{"formula": "GeH₂(SiH₃)-SiH₃ cluster model of SiGe at the first transition state of germanium–silicon bond scission by OH⁻ in water", "case": "1 further explicit water, etchant at 1 mol/L, direct path with no adduct; at this point: Ge-O forms and Ge-Si breaks", "xc": "ωB97M-V/SMD//B3LYP-D4", "Wiberg bond order between the central Ge and the leaving Si": 0.48, "IAO atomic charge at the Ge centre [e]": 0.47, "q_IAO(leaving Si) [e]": -0.09, "Wiberg bond order (WBO) of the forming germanium–oxygen bond": 0.49}